DFT results

Compound, Case, Method, Remark, Result
molecular N₂ at an interstitial site in a-InGaZnO₄ generated with a cooling rate of 3 K/ps, "at a site beside a void where it rests at charge 0 as an N2 molecule, with N bonded to In at 2.54 Å, and N bonded to no metal, Fermi level at the conduction band minimum, against N2 gas", DD-PBE0, a learned potential made the glass; not checked against measurements; without dispersion; one site in one model, formation energy (charge 0) 1.47 eV
atomic H adsorbed on Ru(0001) precovered with 9.8 CO per nm², 1.02 nm² cell, RPBE//rev-vdW-DF2, the same calculation in rev-vdW-DF2 missed its lab check on clean surfaces, formation energy (against H2(g)) -0.28 eV; change in adsorption energy from the clean surface (positive if weaker) 0.20 eV
Zr(CH3) adsorbed on Si-terminated ZrSi2(021) (axes c < a < b), -, RPBE//rev-vdW-DF2, the same calculation in rev-vdW-DF2 missed its lab check, "formation energy (against Zr(s), CH4(g) and H2(g)) -0.13 eV"
adsorbed RhCl on Rh(111) with preadsorbed CO at 6.0 per nm², 1.01 nm² cell, r2SCAN+rVV10//rev-vdW-DF2, the same calculation in rev-vdW-DF2 missed its lab check on clean surfaces; the slab's lower magnetic state isn't used, "formation energy (against Rh(s), HCl(g) and H2(g)) -0.11 eV; change in adsorption energy from the clean surface (positive if weaker) -0.21 eV"
cyclic adsorbate cyclo[CCCH₂CH₂CCCH₂CH] on an Ir(211) slab, -, r2SCAN+rVV10//rev-vdW-DF2, the same calculation in rev-vdW-DF2 missed its lab check, formation energy (against CH4(g) and H2(g)) 7.41 eV
cyclic adsorbate cyclo[CH₂CH₂CHCHCH] on a Cu(111) slab, -, r2SCAN+rVV10//rev-vdW-DF2, the same calculation in rev-vdW-DF2 missed its lab check, formation energy (against CH4(g) and H2(g)) 5.44 eV
O vacancy near the interface of orthorhombic Hf₀.₅Zr₀.₅O₂(100) on amorphous SiO₂, "5.7 Å into the orthorhombic Hf0.5Zr0.5O2 from interface 2, at a site bonded to 2 Hf + 1 Zr, Fermi level at the VBM of orthorhombic Hf0.5Zr0.5O2, against O2 molecules", r2SCAN, one site in one model; a nearby site is lower; a lower state of another sort isn't counted; not checked against measurements, formation energy (charge +1) 3.42 eV
"near-interfacial V_O in an amorphous Al₂O₃/In₃GaZn₂O₈ bilayer, both layers amorphous", "3.9 Å into the amorphous In3GaZn2O8 from interface 1, at a site bonded to 1 Ga + 2 In + 1 Zn, Fermi level at the VBM of amorphous In3GaZn2O8, against O2 molecules", HISS, one site in one model; the defect moves or rebonds away from this site; not converged with the cell's size; a lower structure may be missing; not checked against measurements, formation energy (charge +2) -3.03 eV
CHCHC on Mo(321), -, optB88-vdW//rev-vdW-DF2, the same calculation in rev-vdW-DF2 missed its lab check, formation energy (against CH4(g) and H2(g)) 1.94 eV
OH adsorbed on the Ni/Si-terminated NiSi(111) surface, -, optB88-vdW//rev-vdW-DF2, the same calculation in rev-vdW-DF2 missed its lab check, formation energy (against H2O(g) and H2(g)) -1.45 eV
"molecular O₂ trapped interstitially in an amorphous In/Ga/Zn oxide, In:Ga:Zn = 3:1:2", "at a site beside a void where it rests at charge 0 as a triplet O2 molecule, with O bonded to In at 2.64 Å, and O bonded to In at 2.53 Å, In at 2.59 Å, Fermi level at the conduction band minimum, against O2 gas", r2SCAN, "a learned potential made the glass; not checked against measurements, and a related check on crystals missed; without dispersion; one site in one model", formation energy (charge 0) 1.48 eV; formation energy (charge -1) 0.77 eV; formation energy (charge -2) -0.15 eV
Zn(acac) adsorbed on Pt(111), acac: acetylacetonate, r2SCAN+rVV10//rev-vdW-DF2, the same calculation in rev-vdW-DF2 missed its lab check, "formation energy (against Zn(s), CH4(g), H2O(g) and H2(g)) 3.44 eV"
atomic O on W(110), -, RPBE//rev-vdW-DF2, the same calculation in rev-vdW-DF2 missed its lab check, formation energy (against H2O(g) and H2(g)) -1.44 eV
a-InGaZnO (In:Ga:Zn = 5:1:3) with one O atom replaced by F, "mean over sites, Fermi level at the conduction band minimum, against ½F2 and ½O2", r2SCAN, "a learned potential made the glass; not checked against measurements; some sites trap no further electrons; some of its traps are shallow in r2SCAN, and may ionise in a larger cell", formation energy (charge -1) 1.00 eV
atomic Ta adsorbed on N-terminated ε-TaN(10-11), -, optB88-vdW//rev-vdW-DF2, the same calculation in rev-vdW-DF2 missed its lab check, formation energy (against Ta(s)) 1.56 eV
F on O's site in amorphous In-Ga-Zn oxide (In:Ga:Zn = 2:2:1), "at an O site originally bonded to Ga at 1.87 Å, Ga at 1.90 Å, In at 2.33 Å, Fermi level at the conduction band minimum, against ½F2 and ½O2", HISS, a learned potential made the glass; not checked against measurements; one site in one model, formation energy (charge +1) -0.54 eV; formation energy (charge -1) 1.16 eV
N on O's site in amorphous In-Zn oxide (In:Zn = 1:3), "at an O site originally bonded to Zn at 1.98 Å, Zn at 2.03 Å, Zn at 2.04 Å, In at 2.06 Å, Fermi level at the conduction band minimum, against ½N2 and ½O2", DD-PBE0, "a learned potential made the glass; not checked against measurements, and a related check on crystals missed; one site in one model", formation energy (charge +1) 5.59 eV; formation energy (charge -1) 3.92 eV
adsorbed CNH₂ on silicon-terminated MoSi₂(10-11) (hexagonal polymorph), -, r2SCAN+rVV10//rev-vdW-DF2, the same calculation in rev-vdW-DF2 missed its lab check, "formation energy (against CH4(g), NH3(g) and H2(g)) 1.53 eV"
interstitial O in amorphous Ga2O3, "at a site where it rests at charge 0 as a peroxide ion, with O bonded to Ga at 1.92 Å, Ga at 2.08 Å, and O bonded to Ga at 1.89 Å, Ga at 2.10 Å, Fermi level at the conduction band minimum, against ½O2", HSE06 (relaxed in HSE06), "a learned potential made the glass; not checked against measurements, and a related check on crystals missed; one site in one model; includes a lasting rearrangement of the glass", formation energy (charge -2) -2.05 eV
one added water molecule (whole or as two hydroxyls) in amorphous Ga-Zn oxide (Ga:Zn = 2:1), "at a site beside a void where it rests at charge 0 as two hydroxyls, with O bonded to Zn at 1.99 Å, Zn at 2.00 Å, Zn at 2.18 Å, and O bonded to Zn at 2.01 Å, Zn at 2.04 Å, Ga at 2.12 Å, Fermi level at the conduction band minimum, against water vapour", HSE06, "a learned potential made the glass; not checked against measurements, and a related check on crystals missed; without dispersion; one site in one model", formation energy (charge 0) -1.53 eV
one F atom replacing one O atom in a-In₂O₃, "at an O site originally bonded to In at 2.06 Å, In at 2.13 Å, In at 2.21 Å, In at 2.44 Å, Fermi level at the conduction band minimum, against ½F2 and ½O2", HISS, a learned potential made the glass; not checked against measurements; one site in one model, formation energy (charge +1) -0.90 eV
ScCpCl adsorbed on Sc/Si-terminated ScSi(010) (axes c < a < b), -, rev-vdW-DF2, this method missed its lab check; the program warned about an electronic state, "formation energy (against Sc(s), CH4(g), HCl(g) and H2(g)) 1.20 eV"
"molecular N₂ trapped interstitially in an amorphous In/Ga/Zn oxide, In:Ga:Zn = 1:3:2", "at a site beside a void where it rests at charge 0 as an N2 molecule, with N bonded to no metal, and N bonded to no metal, Fermi level at the conduction band minimum, against N2 gas", HSE06, a learned potential made the glass; not checked against measurements; without dispersion; one site in one model, formation energy (charge 0) 0.91 eV
CH₃CH₂CH adsorbate on Al-terminated γ-TiAl (110), -, rev-vdW-DF2, this method missed its lab check, formation energy (against CH4(g) and H2(g)) 1.83 eV
interstitial O in amorphous In-Ga-Zn oxide (In:Ga:Zn = 1:2:1), "mean over sites, Fermi level at the conduction band minimum, against ½O2", DD-PBE0, "a learned potential made the glass; not checked against measurements, and a related check on crystals missed", formation energy (charge 0) 0.93 eV; formation energy (charge -2) -2.25 eV
"near-interfacial V_O in an amorphous Al₂O₃/InGa₃Zn₂O₈ bilayer, both layers amorphous", "0.8 Å into the amorphous InGa3Zn2O8 from interface 2, at a site bonded to 1 Al + 2 Ga, Fermi level at the VBM of amorphous InGa3Zn2O8, against O2 molecules", HSE06, one site in one model; not checked against measurements, formation energy (charge 0) 4.92 eV
near-interface oxygen vacancy at SiO₂/4H-SiC(11-20), "2.2 Å into the amorphous SiO2 from interface 2, at a site bonded to 2 Si, Fermi level at the VBM of 4H-SiC, against O2 molecules", r2SCAN, one site in one model; not checked against measurements, formation energy (charge 0) 5.84 eV
oxygen interstitial (O_i) in amorphous Ga-Zn oxide with Ga:Zn = 1:2, "at a site where it rests at charge 0 as a peroxide ion, with O bonded to Ga at 1.89 Å, Zn at 1.98 Å, and O bonded to Zn at 1.96 Å, Zn at 1.98 Å, Fermi level at the conduction band minimum, against ½O2", HISS, "a learned potential made the glass; not checked against measurements, and a related check on crystals missed; a single hole may be bound too weakly; one site in one model", formation energy (charge -1) -0.90 eV
CH₂NCH adsorbed on the Hf/N-terminated HfN(100) surface, -, RPBE//rev-vdW-DF2, the same calculation in rev-vdW-DF2 missed its lab check; the program warned about an electronic state, "formation energy (against CH4(g), NH3(g) and H2(g)) 3.48 eV"
an O vacancy near the interface of amorphous HfO2 on amorphous In3GaZn2O8, "0.4 Å into the amorphous HfO2 from interface 1, at a site bonded to 2 Hf + 1 In + 1 Zn, Fermi level at the VBM of amorphous In3GaZn2O8, against O2 molecules", HSE06, one site in one model; not checked against measurements, formation energy (charge +1) 2.19 eV; formation energy (charge 0) 3.86 eV
interstitial hydrogen near the interface between amorphous HfO₂ and the underlying amorphous InGaZn₄O₇, "0.5 Å into the amorphous InGaZn4O7 from interface 2, bonded to 1 O at charge +1, bonded to 2 Zn at charge -1, Fermi level at the VBM of amorphous InGaZn4O7, against H2 molecules", HSE06, one site in one model; its depth differs with its charge; not checked against measurements, formation energy (charge -1) 3.16 eV
interstitial H near the interface of amorphous HfO2 on amorphous Al2O3, "4.5 Å into the amorphous HfO2 from interface 2, bonded to 1 O at charge +1, bonded to 2 Hf at charge -1, Fermi level at the VBM of amorphous HfO2, against H2 molecules", HSE06, "one site in one model; the H stays a proton, with its electrons on the stack's own atoms; not checked against measurements", formation energy (charge 0) 1.81 eV